Computed values

When MgZn2SeTe2 (space group #156) is calculated with HSE06, the formation energy is -0.80 eV per atom.
We ran r2SCAN on InAl5As4Sb2 (space group #156) and found that its shear modulus (Hill average) is 34.84 GPa, its Young's modulus (Hill average) is 88.42 GPa, its elastic constant C11 is 112.5 GPa, its elastic constant C12 is 42.07 GPa, its elastic constant C13 is 31.78 GPa and its elastic constant C33 is 138.8 GPa.
When TiNi6Ge6 (space group #191) is calculated with PET-OMat-S (machine-learned potential), the volume is 13.3 Å³ per atom.
When C10H9N3 (space group P-1) is calculated with HSE06+D3, the calculated smallest direct gap is 3.628 eV and the hole mass (harmonic mean over directions) is 4.037 m_e.
We ran r2SCAN on RbSnBi (space group P63mc) and found that its elastic constant C44 is 13.36 GPa, its Poisson's ratio (Hill average) is 0.257, its longitudinal speed of sound in a polycrystal is 2.618 km/s, its transverse speed of sound in a polycrystal is 1.497 km/s and its elastic Debye temperature is 143.4 K.
We ran r2SCAN+D3(BJ) on W3MoSe6Te2 (space group #25) (+4.5% shear strain between [010] and [001]) and found that its mean distance to the nearest neighbour is 2.559 Å, its shortest distance from Se to its first shell of neighbours is 2.519 Å and its longest distance from Se to its first shell of neighbours is 2.549 Å.
We ran rVV10 on ZnCoS2 (space group #115) and found that its largest spin moment on one atom is 1.953 μB and its hole mass (harmonic mean over directions) is 1.913 m_e.
We ran LDA on TiSe2 (space group #194) (remark: doubtful: it includes the strain energy of another functional's geometry) and found that its energy relative to the R-3m structure is 120.6 meV/atom.
When CoN (space group #225) is calculated with WC, the density of states within about 0.2 eV of the Fermi level is 1.492 states/eV per atom, the mean Fermi velocity is 1.951 10⁵ m/s, the spin polarisation near the Fermi level is -29.87 % and the largest spin moment on one atom is 0.151 μB.
When Li3BiSe4 (space group #65) is calculated with LDA, the density of states within about 0.2 eV of the Fermi level is 0.240 states/eV per atom.
When B4N2PSb (space group #8) (-1% biaxial strain in the (100) plane) is calculated with HSE06, the density of states within about 0.2 eV of the Fermi level is 0.079 states/eV per atom.
We ran r2SCAN+rVV10 on In2ZrCl6 (space group #148) (on the lattice of In2ZrBr6) and found that its mean distance to the nearest neighbour is 2.656 Å and its mean distance from the Cl site to its first shell of neighbours is 2.486 Å.